Computed values

compound & symmetry & system & functional & remark & result \\
\hline
NaSr2OsO6 (sodium strontium osmium oxide) & P2_1/c, No. 14 & (001) facet, O-terminated, with 2 Sr beneath & r2SCAN & - & E_vac − EF 3.71 eV \\
LaV3O9 (lanthanum vanadium oxide) & P2_1/m, No. 11 & hole trapped by its own lattice distortion & r2SCAN & - & self-trapping energy 0.57 eV; energy level above the valence band maximum 1.34 eV; strain energy of the distorted lattice 0.77 eV; activation energy for hopping 0.22 eV \\
calcite (calcium carbonate) & - & (10-14) facet, O-terminated, with CaCO beneath, from the bulk band edges & r2SCAN & - & electron affinity 0.73 eV \\
YCrSeO6 & P-31c & (0001) surface, ending in half a plane of CrSe over 3 O, from the bulk band edges & r²SCAN+U & - & electron affinity 2.87 eV \\
Ba2SiSe4 & P2_1/m, No. 11 & Se vacancy, 4f site at (0.01, 0.51, 0.28) & r²SCAN+rVV10 with HSE06 band edges & further charges may be stable & zero-phonon energy for electron capture at a centre of charge +1 2.21 eV; relaxation energy for electron capture in charge state +1 0.95 eV; average phonon energy for electron capture in charge state +1 29 meV; Huang–Rhys factor (lower bound) for electron capture in the +1 charge state 32.4; classical activation energy for non-radiative electron capture by a centre of charge +1 0.42 eV; PL band maximum ħω_max for radiative capture of a CBM electron in charge state +1 1.27 eV \\
RuSi0.5Ge0.5 & P2_13, No. 198 & random-alloy phase & HSE06 & - & separation between the VBM and the conduction-band edge close to wave vector (0.3, 0.22, 0) 0.68 eV; separation between the VBM and the conduction-band edge close to wave vector (0.33, 0.1, 0) 0.69 eV \\
beta′-AgZn & Pm-3m & (111) surface, ending in Ag over Zn & r2SCAN & - & E_vac − EF 4.11 eV \\
BaMo3O10 & P21/c & O vacancy, site 4e at 0.11 0.61 0.66 & r²SCAN with HSE06 band edges & further charges may be stable & zero-phonon energy for hole capture at a centre of charge +1 2.87 eV; relaxation energy E_rel (hole capture, initial charge +1) 0.87 eV; avg. phonon energy (h⁺ capture at q = +1) 79 meV; classical barrier for nonradiative hole capture in charge state +1 1.15 eV; PL peak position for radiative hole capture by the +1 charge state 2.00 eV; emission linewidth at 300 K for hole capture by the +1 charge state 0.65 eV \\
Cu0.125Ag0.875AlSe2 & I-42d & random alloy & r2SCAN & - & average Cu–Se bond length 2.47 Å; average Ag–Se bond length 2.65 Å \\
ordered AgInSe1.5S0.5 & C2, No. 5 & In vacancy, at the defect's most favorable μ limit & r²SCAN+rVV10 with HSE06 band edges & further charges may be stable & formation energy E_f of the defect with charge +3 for a Fermi level at the top of the valence band 2.37 eV; formation energy E_f of the defect with charge +2 for a Fermi level at the top of the valence band 2.21 eV; formation energy E_f of the defect with charge +1 for a Fermi level at the top of the valence band 2.23 eV; formation energy E_f of the defect with charge -1 for a Fermi level at the top of the valence band 2.78 eV; formation energy E_f of the defect with charge -2 for a Fermi level at the top of the valence band 4.01 eV; formation energy E_f of the defect with charge -3 for a Fermi level at the top of the valence band 4.90 eV \\
(10-10) erbium trihydride surface & P-3c1, No. 165 & H-terminated, with ErH2 beneath & r2SCAN & - & mean in-plane tensile surface stress 0.2 N/m \\
La2MgO4 & Cmce & (111) surface, ending in O over O and La, from the bulk band edges & r2SCAN & - & ionization potential (IP) 4.67 eV \\
ordered CuIn0.5Al0.5Te2 & I-4, No. 82 & - & r²SCAN+rVV10 & - & cell volume per atom 28.4 A^3/atom \\
LaPO4 & P6222 & (21-30) surface, ending in O (out of La2P2O2) over LaPO3 (out of LaPO6), O, LaPO2 (out of La2P2O2), O, LaPO5 (out of LaPO6) and O, from the bulk band edges & r2SCAN & - & ionization potential (IP) 7.58 eV \\
ZnAl1.25Ga0.75O4 & Fd-3m, No. 227 & random-alloy phase & HSE06 & - & calculated Eg (with SOC) 5.37 eV; calculated band gap bowing parameter 0.45 eV \\
Nb2CAs MAX phase & - & - & r2SCAN & - & ΔEf -0.75 eV atom⁻¹ \\
α-quartz SiO2 & P3221 & C on Si's site next to a vacancy of O & PBE0 & C_Si–v_O(0) may not be converged; C_Si–v_O(0) has rearranged away from the named sites & pairing energy ((C_Si–V_O) (q = 0) from C_Si (q = 0) + V_O (q = 0), > 0 is attractive) 0.62 eV \\
chalcopyrite zinc silicon phosphide & I-42d, No. 122 & Li replacing Zn & DD-RSH-CAM & - & acceptor ionization energy (0/−1) 0.04 eV; (0/−1) CTL below the CBM 1.99 eV \\
(210) NaCl-type thulium nitride surface & - & TmN-terminated, with TmN beneath, from the bulk band edges & HSE06 & 4f levels left out & ionization potential (IP) 3.82 eV \\
MnP4 & Cc & P vacancy, site 4a at 0.29 0.06 0.52 & r²SCAN with HSE06 band edges & further charges may be stable & number of unpaired electrons (q = 0) 1; number of unpaired electrons (q = -1) 0.00; number of unpaired electrons (q = -2) 1; number of unpaired electrons (q = -3) 0.00 \\
Na3DyCl6 (sodium dysprosium chloride) & P2_1/c, No. 14 & Mg replacing Dy & HSE06 & 4f levels left out & (+1/−1) CTL above the VBM 1.14 eV; (+1/−1) CTL below the CBM 5.62 eV \\
CsTmS2 (cesium thulium sulfide) & R-3m, No. 166 & Tm-on-Cs antisite defect & r²SCAN+rVV10 with HSE06 band edges & further charges may be stable & number of unpaired spins in the +2 charge state (4f electrons not counted) 0.00; number of unpaired spins in the +1 charge state (4f electrons not counted) 1 \\
La3Au3Sb4 & I-43d & (100) surface, ending in half a plane of La2Au2 over 2 Sb & r²SCAN+rVV10 & - & E_vac − EF 4.12 eV \\
(100) cobalt niobate surface & Pbcn, No. 60 & terminated by half a plane of Co, with O beneath & r²SCAN+U & - & depth of empty surface states below the conduction band minimum 0.23 eV; mean in-plane tensile surface stress -2.6 N/m \\